First-principles data

| compound | symmetry | case | functional | remark | work function [eV] | lab value |
|---|---|---|---|---|---|---|
| CuZn(10-10) | No. 166 | 6.0-Å-thick slab | GGA-PBEsol | - | 4.52 | - |
| FeB-type titanium monosilicide(001) | No. 62 | 7.4-Å-thick slab | GGA-PBE | - | 4.06 | - |
| GeSiTi(001) | No. 15 | 4.4-Å-thick slab | GGA-PBE | - | 3.86 | - |
| NbO4Ti(100) | No. 65 | 13.4-Å-thick slab | optB88-vdW | - | 5.15 | - |
| HfO2 | - | (100) film, about 7 Å thick, with Se for the outermost O | GGA-PBEsol | doubtful | 3.91 | - |
| ordered W0.5Mo0.5Si2(100) | No. 12 | 7.9-Å-thick slab | optB88-vdW | - | 4.68 | - |
| NbSi3C4 | R3m | (11-20) surface, 7.8 Å film | GGA-PBEsol | - | 4.39 | - |
| β-MoSi2 | P6222 | (11-20) surface, 6.1 Å film | GGA-PBEsol | - | 4.33 | MoSi2 (I4/mmm): work function = 4.73 eV |
| RhPd | - | (110) film, about 8 Å thick ({100} on the underlying cubic axes), with Ag for the outermost Pd | GGA-PBEsol | - | 5.04 | - |
| ReTe2 | Pa-3 | (110) surface, 6.9 Å film | GGA-PBE | - | 4.53 | - |
| GaHf(11-20) | No. 187 | 9.4-Å-thick slab | RPBE | - | 3.02 | - |
| D019 Ir3W(0001) | - | 6.6-Å-thick slab | GGA-PBEsol | - | 5.50 | - |